First-principles data

TlPuO2(CO3) in #194 by HSE06 -> theoretical minimum vertical gap between the valence and conduction bands 4.51 eV
Li3LuP2 in P-3m1 by HSE06 -> theoretical minimum vertical gap between the valence and conduction bands 2.01 eV, theoretical band gap in the presence of spin-orbit coupling 0.80 eV
Sr2CoO4 in #14 by HSE06 -> theoretical minimum vertical gap between the valence and conduction bands 3.03 eV
Au3AsS3 in #161 by r2SCAN -> theoretical minimum vertical gap between the valence and conduction bands 2.04 eV, theoretical band gap in the presence of spin-orbit coupling 1.75 eV